First-principles data

Crystal; System; Method; Remark; Activation barrier (from the adsorbed state) [eV]; Transition-state energy (relative to the separated reactants) [eV]; Reverse barrier (from the adsorbed products) [eV]; Overall barrier (largest rise from any state to a later one, desorption included) [eV]
α-cristobalite SiO2(101) surface with 4.9 single silanol groups/nm²; "reaction O-Mg(C5H5)* + H2O2 → O-Mg(OOH)* + CpH (co-reactant's ligand exchange; following O-H* + MgCp2 → O-Mg(C5H5)* + CpH; the grafted Mg is bonded to one O and one OH of the surface), slab area 1.63 nm² per cell"; HSE06-D3(BJ)//r2SCAN+rVV10; "r2SCAN+rVV10 missed its lab check on barriers; a lower path may exist"; 0.50; -0.30; 0.51; 0.70